BaSr7Ti4Tc4O24(110) slab (P4/mmm) / r²SCAN / surface energy 1.28 J/m2
Ti2Fe2Co2SnGe (P4mm), double counting: fixed, bands: r2scan, kelvin: 600 / r2SCAN+DMFT at 600 K with a fixed double counting / magnetic ions' share of the states at the poorer edge of the gap by DMFT, taken as 0 if there is no gap or a wide band sets it 0.00 %
sulvanite-type Cu3NbTe4 / r2SCAN+rVV10 / density 6.40 g/cm³ / cohesive energy 3.98 eV/atom
Al2ZrO5 (Pbam) / r²SCAN / energy of formation -3.33 eV/atom
NaGaCr2O4 (P3m1) / r2SCAN+U / energy of formation -2.06 eV/atom
Zn2AuInO4(10-10) slab (P6_3/mmc) / r²SCAN / surface energy 1.07 J/m2
Sr2FeRuO6 (Fm-3m) / HSE06 / theoretical least direct gap 2.37 eV
Zn3TiO5 (P6_3/mmc) / r²SCAN / theoretical band gap 2.50 eV
delafossite AgFeO2 (R-3m) / r2SCAN+U / largest atomic moment 4.01 μB / magnetisation 0.00 T / lead of parallel spins over the best other order -11.6 meV per magnetic atom
AcTiO3 (Pnma) / r2SCAN+U / net moment 0.00 μB/atom
Cs16Ni7MnF48 (Fm-3m) / r2SCAN+U / density 4.12 g/cm³ / energy above competing phases 0 meV/atom
Ba2PF (C2/c) / r²SCAN / density 4.42 g/cm³ / energy above competing phases 72 meV/atom / cohesive energy 4.36 eV/atom
Ti15TaN16S8 (P3m1) / r²SCAN / volume 12.1 Å³/atom
NaCdAs (P-62m) / the relaxation of a second structure type (r2SCAN) / theoretical functional's gap in the half-Heusler form 0.00 eV
manganese(II,III) oxide (I4_1/amd) / r2SCAN+U / density 4.80 g/cm³ / energy above competing phases -57 meV/atom; vs experiment: density 4.873 g/cm³ (hausmannite, 293 K, X-ray density)
CuCrO(AsO4) (C2/c) / r²SCAN / net moment 0.25 μB/atom